First-principles data

Formula & Symmetry & Method & Result \\
\hline
Pt$_{5}$Ba$_{2}$Si$_{4}$ & C2/m & r2SCAN meta-GGA & ε″ (interband, 3 eV) 10; ε″ (interband, 5 eV) 6.5 \\
MnP-type RuP & - & r2SCAN meta-GGA & maximum local spin magnetic moment μ$_{spin}$ within a sphere 0.25 μB; total energy of the lowest non-AM ordering minus that of the lowest AM ordering -8.4 meV per magnetic atom \\
Ni2AuSe4 & P-1 & r2SCAN meta-GGA & average Bader charge of Ni 0.44 e; average Bader charge of Au 0.15 e; average Bader charge of Se -0.26 e \\
BiAgBa & P6$_{3}$/mmc & r²SCAN+rVV10 & L* 78; a* value -5; colour coordinate b* 11; CIE 1976 a,b chroma 12 \\
Zn$_{2}$PdMgSr & Imm2 & r2SCAN meta-GGA & elastic stiffness constant C$_{11}$ 68.9 GPa; elastic stiffness constant C$_{12}$ 39.0 GPa; elastic stiffness constant C$_{13}$ 48.1 GPa; elastic stiffness constant C$_{22}$ 73.6 GPa; elastic stiffness constant C$_{23}$ 46.5 GPa; elastic stiffness constant C$_{33}$ 81.3 GPa \\
monazite SmPO$_{4}$ & - & r²SCAN shifted to the HSE06 gap & refractive index at 589 nm for light polarized along b 1.78; n (λ = 589 nm, E nearly ⊥ ab) 1.78; index of refraction at 589 nm along a principal axis tilted 3° from a 1.83 \\
Ba2ZnAsP & Pmmn & r²SCAN+rVV10 & minimum Zn–As interatomic distance 2.43 angstrom; minimum Zn–P interatomic distance 2.45 angstrom; minimum Ba–As interatomic distance 3.28 angstrom \\
Rh$_{2}$Mg$_{3}$Y$_{4}$ & P2/m & r2SCAN meta-GGA & bulk modulus K 51 GPa \\
C$_{20}$H$_{11}$N$_{3}$ & P$\bar{1}$ & HSE06 hybrid DFT & calculated electronic band gap 1.96 eV \\
Na6Fe2(CO3)4(SO4) & Fddd & r²SCAN+U & hole mass parallel to the c-axis 17 m_0; m$_{h}$* (∥ b) 18 m_0 \\
RhAgS$_{2}$ & P6$_{3}$/mmc & HSE06 hybrid DFT & calculated direct gap E$_{g}$^dir 1.99 eV; bandgap calculated with spin–orbit coupling (SOC) 1.61 eV \\
AgNiLa$_{3}$ & C2/m & r2SCAN meta-GGA & Fermi-level DOS projected onto La 5d orbitals (per eV per La atom) 1.17; Fermi-level DOS projected onto La 4f orbitals (per eV per La atom) 0.11; Fermi-level DOS projected onto Ni 3d orbitals (per eV per Ni atom) 0.30; Fermi-level DOS projected onto Ag 4d orbitals (per eV per Ag atom) 0.070 \\